Relaxed structures from a DFT study of interstitial Cl at the 1/2⟨110⟩ 60° dislocation in Pt (Fm-3m)

They can include metastable forms and reference structures, such as a clean host or a free molecule. Learned potentials proposed many of the starting structures, and made any amorphous part.

The host after the guest has left (Pt630), relaxed in PBEsol with the first 429 atoms held:
630
Lattice="42.2779 0 -0.6929 1.1936 27.1104 0.6847 0 0 8.3149" pbc="T T T"
Pt 19.886 1.14 -0.294
Pt 40.86 10.074 -0.264
Pt 42.398 12.442 -0.335
Pt 14.929 1.365 -0.198
Pt 28.166 5.28 -0.194
Pt 23.306 5.441 -0.23
Pt 25.012 7.633 -0.173
Pt 39.349 7.726 -0.17
Pt 36.134 9.88 -0.16
Pt 41.211 3.319 -0.053
Pt 33.006 5.25 -0.098
Pt 37.839 5.403 -0.083
Pt 29.799 7.508 -0.136
Pt 34.577 7.553 -0.115
Pt 31.403 9.778 -0.118
Pt 26.667 9.852 -0.117
Pt 23.578 12.271 -0.046
Pt 20.491 14.74 0.061
Pt 22.11 16.962 0.119
Pt 6.497 8.136 0.16
Pt 19.104 19.406 0.208
Pt 20.867 21.591 0.25
Pt 3.283 10.302 0.276
Pt 1.832 7.935 0.397
Pt 19.376 26.111 0.375
Pt 3.902 3.552 0.641
Pt 0.425 5.613 0.55
Pt 2.385 1.282 0.67
Pt 5.384 5.79 0.67
Pt 7.409 1.505 0.841
Pt 22.359 1.022 1.047
Pt 17.409 1.259 1.143
Pt 24.053 3.176 1.091
Pt 40.049 12.33 1.115
Pt 41.607 14.702 1.062
Pt 12.444 1.446 1.191
Pt 19.124 3.394 1.151
Pt 9.064 3.68 1.159
Pt 25.738 5.352 1.16
Pt 20.866 5.542 1.173
Pt 15.929 5.752 1.247
Pt 27.405 7.556 1.227
Pt 22.625 7.728 1.214
Pt 41.734 7.829 1.162
Pt 38.498 9.97 1.181
Pt 14.135 3.605 1.255
Pt 35.419 5.313 1.308
Pt 40.266 5.507 1.277
Pt 10.762 5.854 1.346
Pt 32.19 7.507 1.269
Pt 36.963 7.631 1.253
Pt 17.899 7.949 1.26
Pt 13.284 8.148 1.343
Pt 29.034 9.793 1.27
Pt 33.769 9.811 1.255
Pt 24.306 9.941 1.27
Pt 19.616 10.17 1.302
Pt 25.925 12.167 1.324
Pt 42.171 1.156 1.377
Pt 38.747 3.204 1.353
Pt 8.763 8.133 1.436
Pt 14.958 10.408 1.369
Pt 21.236 12.392 1.36
Pt 16.558 12.638 1.411
Pt 22.828 14.614 1.423
Pt 2.049 26.11 1.411
Pt 7.009 26.345 1.436
Pt 10.299 10.499 1.458
Pt 11.866 12.784 1.473
Pt 18.149 14.861 1.467
Pt 13.451 15.044 1.499
Pt 8.742 15.061 1.545
Pt 19.773 17.083 1.526
Pt 15.062 17.283 1.539
Pt 10.327 17.362 1.539
Pt 7.154 19.589 1.536
Pt 3.893 21.74 1.505
Pt 8.726 21.892 1.52
Pt 5.439 24.047 1.453
Pt 5.625 10.413 1.583
Pt 7.17 12.741 1.56
Pt 4.032 14.919 1.631
Pt 5.595 17.263 1.58
Pt 21.477 19.298 1.577
Pt 2.381 19.417 1.591
Pt 16.719 19.502 1.596
Pt 11.931 19.631 1.558
Pt 13.566 21.857 1.617
Pt 10.327 24.161 1.561
Pt 4.186 8.041 1.68
Pt 0.937 10.184 1.742
Pt 2.468 12.557 1.679
Pt 0.869 17.07 1.684
Pt 18.426 21.693 1.653
Pt 20.14 23.853 1.695
Pt 15.229 24.049 1.711
Pt 21.849 25.993 1.715
Pt 11.971 26.372 1.709
Pt 16.908 26.219 1.792
Pt 2.878 5.714 1.933
Pt 1.406 3.435 2.005
Pt 4.893 1.414 2.082
Pt 6.46 3.672 2.175
Pt 42.398 12.442 2.437
Pt 19.886 1.14 2.478
Pt 9.943 1.492 2.474
Pt 21.594 3.28 2.498
Pt 23.306 5.441 2.541
Pt 40.859 10.074 2.507
Pt 14.929 1.365 2.573
Pt 16.637 3.508 2.587
Pt 28.166 5.28 2.577
Pt 18.411 5.65 2.59
Pt 8.079 5.824 2.644
Pt 29.799 7.508 2.636
Pt 25.012 7.633 2.599
Pt 39.349 7.726 2.602
Pt 20.252 7.835 2.617
Pt 36.134 9.88 2.612
Pt 41.211 3.319 2.719
Pt 11.615 3.668 2.662
Pt 33.006 5.25 2.674
Pt 37.839 5.403 2.688
Pt 13.394 5.828 2.683
Pt 34.577 7.553 2.657
Pt 15.576 8.061 2.684
Pt 31.403 9.778 2.654
Pt 26.667 9.852 2.654
Pt 21.955 10.049 2.667
Pt 17.285 10.295 2.717
Pt 23.578 12.271 2.726
Pt 11.017 8.177 2.773
Pt 12.629 10.482 2.798
Pt 18.898 12.518 2.77
Pt 14.214 12.732 2.826
Pt 20.491 14.74 2.833
Pt 2.986 23.939 2.84
Pt 4.534 26.236 2.789
Pt 6.497 8.136 2.932
Pt 7.97 10.47 2.898
Pt 9.519 12.784 2.899
Pt 15.803 14.967 2.87
Pt 11.096 15.078 2.904
Pt 22.11 16.962 2.891
Pt 17.423 17.193 2.923
Pt 7.96 17.331 2.938
Pt 12.695 17.344 2.923
Pt 4.767 19.512 2.939
Pt 9.541 19.634 2.925
Pt 1.466 21.637 2.916
Pt 6.312 21.83 2.886
Pt 11.142 21.902 2.95
Pt 7.883 24.131 2.87
Pt 9.486 26.403 2.935
Pt 3.283 10.302 3.048
Pt 4.817 12.664 3.001
Pt 6.387 15.004 2.968
Pt 3.231 17.173 3.01
Pt 19.104 19.406 2.98
Pt 14.325 19.58 2.967
Pt 20.867 21.591 3.021
Pt 15.994 21.783 3.035
Pt 12.779 24.121 3.044
Pt 1.679 14.814 3.077
Pt 17.681 23.958 3.103
Pt 19.376 26.111 3.147
Pt 1.832 7.935 3.169
Pt 14.443 26.308 3.173
Pt 0.425 5.613 3.322
Pt 2.385 1.282 3.441
Pt 3.902 3.552 3.412
Pt 5.385 5.79 3.442
Pt 7.409 1.505 3.613
Pt 22.359 1.022 3.818
Pt 41.607 14.702 3.833
Pt 17.409 1.259 3.915
Pt 24.053 3.176 3.863
Pt 19.124 3.394 3.923
Pt 9.064 3.68 3.931
Pt 25.738 5.352 3.931
Pt 20.866 5.543 3.944
Pt 41.734 7.829 3.933
Pt 40.049 12.33 3.886
Pt 12.444 1.446 3.963
Pt 14.135 3.605 4.027
Pt 40.266 5.507 4.048
Pt 15.929 5.752 4.018
Pt 32.19 7.507 4.04
Pt 27.405 7.556 3.998
Pt 36.963 7.631 4.025
Pt 22.625 7.728 3.986
Pt 17.9 7.949 4.032
Pt 29.034 9.793 4.042
Pt 33.769 9.811 4.026
Pt 24.306 9.941 4.042
Pt 38.498 9.97 3.953
Pt 42.171 1.156 4.149
Pt 38.747 3.204 4.125
Pt 35.419 5.313 4.079
Pt 10.763 5.854 4.118
Pt 13.284 8.148 4.114
Pt 19.616 10.17 4.074
Pt 14.958 10.408 4.14
Pt 25.925 12.167 4.095
Pt 21.236 12.392 4.132
Pt 8.763 8.133 4.208
Pt 10.299 10.499 4.23
Pt 16.558 12.638 4.183
Pt 11.866 12.784 4.245
Pt 22.828 14.614 4.195
Pt 18.149 14.861 4.239
Pt 5.439 24.047 4.225
Pt 2.049 26.11 4.182
Pt 7.009 26.345 4.208
Pt 7.17 12.741 4.331
Pt 13.451 15.044 4.271
Pt 8.742 15.061 4.316
Pt 19.773 17.083 4.298
Pt 15.062 17.283 4.311
Pt 10.327 17.362 4.311
Pt 21.477 19.298 4.349
Pt 7.153 19.589 4.308
Pt 11.931 19.631 4.33
Pt 3.893 21.74 4.277
Pt 8.726 21.892 4.292
Pt 10.327 24.161 4.332
Pt 5.625 10.413 4.355
Pt 2.468 12.557 4.45
Pt 4.032 14.919 4.403
Pt 5.595 17.263 4.352
Pt 2.381 19.417 4.362
Pt 16.719 19.502 4.367
Pt 18.426 21.693 4.425
Pt 13.566 21.857 4.389
Pt 4.186 8.041 4.452
Pt 0.937 10.184 4.514
Pt 0.869 17.07 4.456
Pt 20.14 23.853 4.467
Pt 15.229 24.049 4.482
Pt 21.849 25.992 4.487
Pt 11.971 26.372 4.48
Pt 16.908 26.219 4.564
Pt 2.878 5.714 4.705
Pt 1.406 3.435 4.777
Pt 4.894 1.414 4.854
Pt 6.46 3.672 4.947
Pt 19.886 1.14 5.25
Pt 9.943 1.492 5.246
Pt 42.398 12.442 5.208
Pt 14.929 1.365 5.345
Pt 21.594 3.28 5.27
Pt 28.166 5.28 5.349
Pt 23.306 5.441 5.313
Pt 40.859 10.074 5.279
Pt 16.638 3.508 5.359
Pt 11.615 3.668 5.433
Pt 33.006 5.25 5.445
Pt 18.412 5.65 5.362
Pt 8.079 5.824 5.416
Pt 29.799 7.508 5.408
Pt 25.012 7.633 5.37
Pt 34.577 7.553 5.428
Pt 39.349 7.726 5.373
Pt 20.252 7.835 5.389
Pt 31.403 9.778 5.425
Pt 26.667 9.852 5.426
Pt 36.134 9.88 5.384
Pt 21.955 10.049 5.439
Pt 41.211 3.319 5.491
Pt 37.839 5.403 5.46
Pt 13.394 5.828 5.455
Pt 15.576 8.061 5.456
Pt 11.017 8.177 5.545
Pt 17.285 10.295 5.489
Pt 23.578 12.271 5.498
Pt 18.898 12.518 5.542
Pt 12.629 10.482 5.569
Pt 14.214 12.732 5.597
Pt 20.491 14.74 5.604
Pt 15.803 14.967 5.641
Pt 2.986 23.939 5.612
Pt 7.883 24.131 5.642
Pt 4.534 26.236 5.56
Pt 6.497 8.136 5.703
Pt 7.97 10.47 5.67
Pt 9.519 12.784 5.67
Pt 6.387 15.004 5.739
Pt 11.096 15.078 5.675
Pt 22.11 16.962 5.663
Pt 17.423 17.193 5.695
Pt 7.96 17.331 5.71
Pt 12.695 17.344 5.695
Pt 4.767 19.512 5.711
Pt 9.541 19.634 5.697
Pt 14.325 19.58 5.739
Pt 1.465 21.637 5.688
Pt 6.312 21.83 5.658
Pt 11.142 21.902 5.722
Pt 9.486 26.403 5.706
Pt 3.283 10.302 5.819
Pt 4.817 12.664 5.772
Pt 1.679 14.814 5.848
Pt 3.231 17.173 5.782
Pt 19.104 19.406 5.751
Pt 20.867 21.591 5.793
Pt 15.994 21.783 5.807
Pt 12.779 24.121 5.815
Pt 1.832 7.935 5.94
Pt 17.68 23.958 5.875
Pt 19.376 26.111 5.919
Pt 14.443 26.308 5.944
Pt 0.425 5.613 6.093
Pt 2.385 1.282 6.213
Pt 3.902 3.552 6.184
Pt 5.385 5.79 6.213
Pt 7.409 1.505 6.384
Pt 22.359 1.022 6.59
Pt 24.053 3.176 6.634
Pt 41.607 14.702 6.605
Pt 17.409 1.259 6.687
Pt 12.444 1.446 6.735
Pt 19.124 3.394 6.695
Pt 9.064 3.68 6.702
Pt 25.738 5.352 6.703
Pt 20.866 5.543 6.716
Pt 41.734 7.829 6.705
Pt 38.498 9.97 6.725
Pt 40.049 12.33 6.658
Pt 14.135 3.605 6.798
Pt 40.266 5.507 6.82
Pt 15.929 5.752 6.79
Pt 32.19 7.507 6.812
Pt 27.405 7.556 6.77
Pt 36.963 7.631 6.797
Pt 22.625 7.728 6.758
Pt 17.9 7.949 6.803
Pt 29.034 9.793 6.814
Pt 33.769 9.811 6.798
Pt 24.306 9.941 6.814
Pt 19.616 10.17 6.846
Pt 42.171 1.156 6.921
Pt 38.747 3.204 6.897
Pt 35.419 5.313 6.851
Pt 10.762 5.854 6.889
Pt 13.284 8.148 6.886
Pt 14.958 10.408 6.912
Pt 25.925 12.167 6.867
Pt 21.236 12.392 6.904
Pt 8.763 8.133 6.98
Pt 10.299 10.499 7.002
Pt 16.558 12.638 6.954
Pt 11.866 12.784 7.017
Pt 22.828 14.614 6.966
Pt 18.149 14.861 7.011
Pt 13.451 15.044 7.042
Pt 3.893 21.74 7.048
Pt 5.439 24.047 6.996
Pt 2.049 26.11 6.954
Pt 7.009 26.345 6.979
Pt 5.625 10.413 7.126
Pt 7.17 12.741 7.103
Pt 8.742 15.061 7.088
Pt 19.773 17.083 7.07
Pt 5.595 17.263 7.123
Pt 15.062 17.283 7.083
Pt 10.327 17.362 7.083
Pt 21.477 19.298 7.12
Pt 2.381 19.417 7.134
Pt 16.719 19.502 7.139
Pt 7.153 19.589 7.08
Pt 11.931 19.631 7.101
Pt 8.726 21.892 7.063
Pt 10.327 24.161 7.104
Pt 4.186 8.041 7.224
Pt 2.468 12.557 7.222
Pt 4.032 14.919 7.174
Pt 0.869 17.07 7.227
Pt 18.426 21.693 7.196
Pt 13.566 21.857 7.16
Pt 20.14 23.853 7.239
Pt 0.937 10.184 7.286
Pt 15.229 24.049 7.254
Pt 21.849 25.992 7.259
Pt 16.908 26.219 7.336
Pt 11.971 26.372 7.252
Pt 1.406 3.435 7.549
Pt 2.878 5.714 7.477
Pt 4.893 1.414 7.625
Pt 6.46 3.672 7.718
Pt 9.943 1.492 8.018
Pt 21.594 3.28 8.042
Pt 16.637 3.508 8.131
Pt 18.411 5.65 8.134
Pt 11.615 3.668 8.205
Pt 8.079 5.824 8.187
Pt 13.393 5.828 8.227
Pt 20.252 7.835 8.16
Pt 15.576 8.061 8.227
Pt 21.955 10.049 8.211
Pt 11.017 8.177 8.317
Pt 17.285 10.295 8.261
Pt 12.629 10.482 8.341
Pt 18.898 12.518 8.314
Pt 4.533 26.236 8.332
Pt 7.97 10.47 8.442
Pt 14.214 12.732 8.369
Pt 9.519 12.784 8.442
Pt 15.803 14.967 8.413
Pt 11.096 15.078 8.447
Pt 6.312 21.83 8.429
Pt 2.986 23.939 8.384
Pt 7.883 24.131 8.414
Pt 4.817 12.664 8.544
Pt 6.387 15.004 8.511
Pt 17.423 17.193 8.467
Pt 7.96 17.331 8.482
Pt 12.695 17.344 8.467
Pt 4.767 19.512 8.483
Pt 9.541 19.634 8.468
Pt 14.325 19.58 8.511
Pt 1.465 21.637 8.46
Pt 11.142 21.902 8.493
Pt 9.485 26.403 8.478
Pt 1.679 14.814 8.62
Pt 3.231 17.173 8.554
Pt 15.994 21.783 8.578
Pt 17.68 23.958 8.647
Pt 12.779 24.121 8.587
Pt 14.443 26.308 8.716
Pt 24.826 0.916 -0.369
Pt 29.763 0.767 -0.284
Pt 26.504 3.087 -0.287
Pt 39.26 14.587 -0.259
Pt 37.696 12.225 -0.211
Pt 31.406 2.98 -0.138
Pt 28.277 12.093 -0.078
Pt 32.986 12.081 -0.124
Pt 29.861 14.354 -0.053
Pt 34.557 14.402 -0.14
Pt 34.724 0.798 -0.014
Pt 39.684 1.033 0.011
Pt 36.293 3.096 -0.031
Pt 25.168 14.496 0.01
Pt 31.428 16.641 -0.038
Pt 32.962 19.008 -0.016
Pt 26.768 16.727 0.052
Pt 28.441 18.988 0.078
Pt 30.982 21.285 0.076
Pt 23.828 19.184 0.161
Pt 25.808 21.383 0.175
Pt 27.602 23.531 0.167
Pt 29.291 25.691 0.233
Pt 32.673 23.463 0.266
Pt 22.612 23.738 0.27
Pt 24.326 25.875 0.278
Pt 34.326 25.638 0.582
Pt 36.349 21.351 0.754
Pt 37.831 23.591 0.78
Pt 42.799 23.825 0.781
Pt 39.347 25.862 0.751
Pt 41.306 21.531 0.871
Pt 27.291 0.828 1.023
Pt 39.897 19.209 1.022
Pt 38.444 16.842 1.143
Pt 28.954 3.017 1.152
Pt 30.59 5.237 1.244
Pt 35.341 12.139 1.224
Pt 36.91 14.479 1.19
Pt 32.248 0.739 1.26
Pt 33.849 3.012 1.324
Pt 30.632 12.061 1.289
Pt 32.208 14.356 1.293
Pt 33.757 16.672 1.293
Pt 35.23 19.006 1.259
Pt 37.2 0.908 1.404
Pt 27.513 14.403 1.367
Pt 29.097 16.655 1.395
Pt 30.707 18.963 1.419
Pt 24.441 16.838 1.475
Pt 26.15 19.072 1.509
Pt 28.346 21.309 1.51
Pt 30.121 23.471 1.534
Pt 33.657 21.317 1.551
Pt 23.323 21.484 1.603
Pt 25.099 23.626 1.605
Pt 26.806 25.77 1.621
Pt 31.792 25.649 1.722
Pt 35.274 23.471 2.02
Pt 36.84 25.73 2.11
Pt 41.839 25.987 2.123
Pt 40.325 23.709 2.187
Pt 42.274 19.315 2.337
Pt 38.853 21.429 2.259
Pt 24.826 0.915 2.402
Pt 40.791 16.96 2.448
Pt 29.762 0.767 2.487
Pt 26.504 3.087 2.485
Pt 39.26 14.587 2.512
Pt 37.542 19.102 2.509
Pt 31.406 2.98 2.634
Pt 32.986 12.081 2.648
Pt 37.696 12.225 2.561
Pt 34.557 14.402 2.632
Pt 36.102 16.73 2.608
Pt 36.293 3.096 2.741
Pt 28.278 12.093 2.694
Pt 29.861 14.354 2.719
Pt 31.428 16.641 2.733
Pt 34.724 0.798 2.757
Pt 39.684 1.033 2.783
Pt 25.168 14.496 2.782
Pt 26.768 16.727 2.824
Pt 28.441 18.988 2.85
Pt 32.962 19.008 2.755
Pt 30.978 21.285 2.848
Pt 23.828 19.183 2.933
Pt 25.807 21.382 2.946
Pt 27.601 23.531 2.939
Pt 32.672 23.462 3.037
Pt 22.611 23.739 3.041
Pt 29.291 25.691 3.004
Pt 24.325 25.875 3.05
Pt 34.325 25.638 3.353
Pt 36.347 21.351 3.525
Pt 39.347 25.862 3.523
Pt 41.306 21.531 3.642
Pt 37.83 23.591 3.552
Pt 42.799 23.824 3.553
Pt 27.291 0.828 3.795
Pt 39.897 19.209 3.794
Pt 28.954 3.017 3.923
Pt 38.444 16.842 3.915
Pt 32.248 0.739 4.031
Pt 30.59 5.237 4.016
Pt 35.341 12.139 3.996
Pt 36.91 14.479 3.962
Pt 35.229 19.006 4.03
Pt 33.849 3.011 4.095
Pt 30.632 12.061 4.06
Pt 27.513 14.403 4.138
Pt 32.208 14.357 4.065
Pt 33.757 16.672 4.065
Pt 37.199 0.908 4.176
Pt 29.097 16.655 4.166
Pt 24.441 16.838 4.247
Pt 30.708 18.962 4.191
Pt 26.15 19.072 4.28
Pt 28.344 21.308 4.282
Pt 33.654 21.317 4.323
Pt 30.12 23.471 4.306
Pt 23.323 21.483 4.374
Pt 25.098 23.626 4.377
Pt 26.805 25.77 4.393
Pt 31.791 25.648 4.494
Pt 35.273 23.47 4.791
Pt 36.839 25.729 4.882
Pt 41.839 25.987 4.895
Pt 38.853 21.429 5.031
Pt 40.325 23.708 4.959
Pt 42.274 19.315 5.109
Pt 24.826 0.915 5.174
Pt 40.791 16.96 5.22
Pt 29.762 0.767 5.259
Pt 26.504 3.087 5.256
Pt 37.696 12.225 5.332
Pt 39.26 14.587 5.284
Pt 37.542 19.102 5.28
Pt 31.406 2.98 5.405
Pt 32.986 12.081 5.419
Pt 34.557 14.402 5.404
Pt 36.102 16.73 5.379
Pt 34.724 0.798 5.529
Pt 36.293 3.096 5.512
Pt 28.277 12.093 5.466
Pt 29.861 14.354 5.491
Pt 31.428 16.641 5.505
Pt 32.962 19.008 5.527
Pt 39.684 1.033 5.555
Pt 25.169 14.496 5.553
Pt 26.768 16.727 5.595
Pt 28.441 18.988 5.621
Pt 30.976 21.285 5.62
Pt 23.828 19.183 5.705
Pt 25.807 21.382 5.718
Pt 27.601 23.53 5.711
Pt 32.671 23.462 5.809
Pt 22.611 23.738 5.813
Pt 29.29 25.691 5.776
Pt 24.325 25.875 5.822
Pt 34.325 25.638 6.125
Pt 36.348 21.351 6.297
Pt 37.83 23.591 6.323
Pt 42.799 23.825 6.324
Pt 39.347 25.862 6.295
Pt 41.306 21.531 6.414
Pt 27.291 0.828 6.566
Pt 39.897 19.209 6.565
Pt 28.954 3.017 6.695
Pt 36.91 14.479 6.734
Pt 38.444 16.842 6.686
Pt 32.248 0.739 6.803
Pt 30.59 5.237 6.788
Pt 30.632 12.061 6.832
Pt 35.341 12.139 6.768
Pt 32.208 14.357 6.836
Pt 33.757 16.672 6.837
Pt 35.23 19.006 6.802
Pt 37.2 0.908 6.948
Pt 33.849 3.011 6.867
Pt 27.513 14.403 6.91
Pt 29.097 16.655 6.938
Pt 24.441 16.838 7.019
Pt 30.707 18.962 6.963
Pt 26.15 19.072 7.052
Pt 28.345 21.309 7.053
Pt 33.657 21.317 7.095
Pt 23.323 21.484 7.146
Pt 30.121 23.471 7.078
Pt 25.098 23.626 7.149
Pt 26.805 25.77 7.164
Pt 31.792 25.649 7.265
Pt 35.274 23.471 7.563
Pt 40.325 23.709 7.73
Pt 36.84 25.73 7.654
Pt 41.839 25.988 7.666
Pt 38.853 21.429 7.803
Pt 42.274 19.315 7.88
Pt 40.791 16.96 7.992
Pt 37.542 19.101 8.052
Pt 36.102 16.73 8.151

The defect in the perfect supercell (ClPt243), relaxed in PBEsol with the first 27 atoms held:
244
Lattice="21.6026 0 1.3858 12.0015 20.3671 1.3858 0 0 8.3149" pbc="T T T"
Pt 4.001 2.263 1.386
Pt 10.401 4.526 1.386
Pt 16.802 6.789 1.386
Pt 6.401 2.263 2.772
Pt 3.2 4.526 2.772
Pt 22.403 4.526 2.772
Pt 19.202 6.789 2.772
Pt 4.001 2.263 4.157
Pt 10.401 4.526 4.157
Pt 16.802 6.789 4.157
Pt 21.603 6.789 4.157
Pt 18.402 9.052 4.157
Pt 6.401 2.263 5.543
Pt 3.2 4.526 5.543
Pt 22.403 4.526 5.543
Pt 19.202 6.789 5.543
Pt 4.001 2.263 6.929
Pt 10.401 4.526 6.929
Pt 16.802 6.789 6.929
Pt 21.603 6.789 6.929
Pt 18.402 9.052 6.929
Pt 6.401 2.263 8.315
Pt 3.2 4.526 8.315
Pt 22.403 4.526 8.315
Pt 19.202 6.789 8.315
Pt 21.603 6.789 9.701
Pt 18.402 9.052 9.701
Pt 2.422 0.02 1.383
Pt 7.206 0.005 1.385
Pt 11.984 0.037 1.39
Pt 16.803 0.034 1.385
Pt 8.8 2.262 1.386
Pt 13.594 2.315 1.392
Pt 18.409 2.272 1.384
Pt 5.597 4.517 1.384
Pt 15.204 4.548 1.386
Pt 7.202 6.759 1.38
Pt 12.008 6.8 1.387
Pt 8.824 8.991 1.367
Pt 13.608 9.062 1.388
Pt 10.412 11.31 1.382
Pt 15.203 11.312 1.388
Pt 12.016 13.575 1.381
Pt 13.671 15.843 1.368
Pt 8.033 11.149 2.715
Pt 11.373 15.869 2.716
Pt 25.441 15.88 2.722
Pt 27.113 18.254 2.722
Pt 4.817 0.009 2.772
Pt 9.596 0.008 2.772
Pt 19.21 0.019 2.768
Pt 0.041 0.059 2.772
Pt 14.386 0.067 2.776
Pt 1.611 2.284 2.772
Pt 11.197 2.28 2.773
Pt 16.009 2.289 2.772
Pt 20.805 2.278 2.769
Pt 8.001 4.509 2.77
Pt 17.607 4.533 2.772
Pt 12.799 4.553 2.774
Pt 4.791 6.764 2.768
Pt 9.611 6.764 2.768
Pt 14.404 6.803 2.773
Pt 23.998 6.787 2.77
Pt 6.392 8.976 2.761
Pt 20.801 9.048 2.77
Pt 25.599 9.046 2.77
Pt 11.207 9.051 2.773
Pt 16.005 9.054 2.773
Pt 12.799 11.322 2.776
Pt 17.601 11.309 2.772
Pt 22.402 11.307 2.77
Pt 27.207 11.303 2.771
Pt 9.617 13.572 2.777
Pt 14.412 13.576 2.774
Pt 19.192 13.564 2.773
Pt 23.981 13.569 2.77
Pt 28.796 13.57 2.772
Pt 16.029 15.841 2.77
Pt 20.767 15.831 2.778
Pt 30.411 15.858 2.772
Pt 12.873 18.14 2.762
Pt 17.618 18.109 2.771
Pt 22.371 18.114 2.776
Pt 32.018 18.109 2.773
Pt 27.748 16.033 3.909
Pt 26.402 13.571 4.149
Pt 29.611 18.117 4.149
Pt 2.422 0.02 4.161
Pt 7.205 0.004 4.158
Pt 11.988 0.027 4.156
Pt 16.809 0.012 4.157
Pt 8.8 2.261 4.157
Pt 13.598 2.302 4.157
Pt 18.407 2.273 4.157
Pt 5.598 4.51 4.157
Pt 15.204 4.544 4.157
Pt 20.005 4.534 4.158
Pt 7.201 6.743 4.157
Pt 12.006 6.801 4.158
Pt 8.813 8.978 4.157
Pt 23.191 9.045 4.154
Pt 13.604 9.063 4.158
Pt 10.397 11.305 4.159
Pt 15.201 11.315 4.159
Pt 20.001 11.306 4.158
Pt 24.792 11.304 4.152
Pt 12.013 13.59 4.159
Pt 16.803 13.57 4.159
Pt 21.591 13.563 4.159
Pt 18.398 15.836 4.16
Pt 23.147 15.838 4.162
Pt 13.676 15.857 4.16
Pt 15.246 18.123 4.158
Pt 19.997 18.106 4.159
Pt 24.763 18.139 4.16
Pt 0.004 0.007 5.545
Pt 4.81 0.007 5.545
Pt 9.595 0.008 5.541
Pt 19.208 0.017 5.548
Pt 14.384 0.067 5.537
Pt 1.601 2.268 5.545
Pt 11.197 2.28 5.541
Pt 16.008 2.288 5.541
Pt 20.804 2.276 5.546
Pt 8.001 4.509 5.545
Pt 17.608 4.532 5.543
Pt 12.799 4.553 5.54
Pt 4.79 6.763 5.547
Pt 9.61 6.764 5.546
Pt 14.405 6.803 5.543
Pt 23.988 6.773 5.543
Pt 20.797 9.046 5.543
Pt 25.563 8.995 5.543
Pt 11.207 9.051 5.543
Pt 16.005 9.053 5.543
Pt 27.133 11.14 5.544
Pt 12.799 11.322 5.542
Pt 17.601 11.309 5.543
Pt 22.399 11.306 5.543
Pt 28.793 13.111 5.549
Pt 9.616 13.569 5.544
Pt 14.41 13.576 5.544
Pt 19.197 13.566 5.543
Pt 24.002 13.568 5.542
Cl 28.86 15.237 5.544
Pt 16.029 15.841 5.546
Pt 20.78 15.832 5.542
Pt 25.529 15.86 5.539
Pt 30.84 16.017 5.543
Pt 17.617 18.11 5.545
Pt 22.383 18.112 5.542
Pt 27.164 18.176 5.541
Pt 32.148 18.232 5.544
Pt 6.392 8.974 5.555
Pt 8.034 11.144 5.602
Pt 11.369 15.867 5.604
Pt 12.872 18.14 5.556
Pt 2.404 0.006 6.93
Pt 7.202 0.004 6.928
Pt 11.982 0.037 6.922
Pt 16.803 0.032 6.929
Pt 8.8 2.262 6.929
Pt 13.593 2.315 6.921
Pt 18.408 2.27 6.931
Pt 5.597 4.516 6.931
Pt 15.204 4.548 6.928
Pt 20.005 4.53 6.93
Pt 7.202 6.757 6.936
Pt 12.008 6.8 6.929
Pt 8.824 8.989 6.949
Pt 23.192 9.045 6.931
Pt 13.607 9.061 6.928
Pt 10.412 11.308 6.938
Pt 15.203 11.312 6.928
Pt 20.001 11.306 6.929
Pt 24.792 11.304 6.933
Pt 12.016 13.574 6.938
Pt 16.806 13.568 6.929
Pt 21.59 13.562 6.926
Pt 26.401 13.572 6.936
Pt 13.67 15.843 6.949
Pt 18.403 15.836 6.925
Pt 23.146 15.837 6.922
Pt 15.232 18.115 6.937
Pt 19.997 18.106 6.927
Pt 24.762 18.14 6.922
Pt 29.608 18.114 6.937
Pt 27.738 16.035 7.171
Pt 0.005 0.009 8.314
Pt 4.81 0.007 8.313
Pt 9.595 0.009 8.314
Pt 14.37 0.104 8.314
Pt 1.601 2.269 8.313
Pt 11.197 2.282 8.315
Pt 16.007 2.297 8.314
Pt 20.804 2.265 8.315
Pt 8 4.512 8.315
Pt 17.608 4.532 8.314
Pt 12.8 4.551 8.314
Pt 4.796 6.784 8.315
Pt 9.616 6.761 8.315
Pt 14.405 6.803 8.315
Pt 23.999 6.787 8.317
Pt 6.403 9.035 8.315
Pt 20.801 9.047 8.316
Pt 25.599 9.046 8.316
Pt 11.218 9.052 8.316
Pt 16.006 9.053 8.315
Pt 8.012 11.29 8.315
Pt 12.808 11.318 8.317
Pt 17.602 11.308 8.315
Pt 22.402 11.307 8.316
Pt 27.207 11.304 8.316
Pt 9.593 13.588 8.318
Pt 14.417 13.568 8.316
Pt 19.194 13.565 8.314
Pt 23.981 13.568 8.314
Pt 28.795 13.57 8.317
Pt 11.231 15.843 8.317
Pt 16.037 15.838 8.316
Pt 20.769 15.831 8.309
Pt 30.413 15.855 8.319
Pt 12.817 18.11 8.316
Pt 17.615 18.108 8.315
Pt 22.37 18.114 8.308
Pt 32.015 18.108 8.317
Pt 25.438 15.88 8.36
Pt 27.114 18.255 8.361
Pt 20.005 4.53 9.7
Pt 23.203 9.051 9.7
Pt 20.002 11.305 9.701
Pt 24.81 11.318 9.7
Pt 16.805 13.568 9.702
Pt 21.58 13.561 9.7
Pt 26.391 13.596 9.7
Pt 18.404 15.835 9.702
Pt 23.104 15.838 9.7
Pt 27.941 15.891 9.697
Pt 15.232 18.116 9.696
Pt 19.995 18.105 9.7
Pt 29.582 18.119 9.701
Pt 24.72 18.166 9.698
Pt 31.204 20.364 9.701
